When SrCaHfTaO6 [#82] is calculated with MACE-MPA-0 (machine-learned potential), the lowest optical phonon at the zone centre (negative if imaginary) is -107.3 cm⁻¹.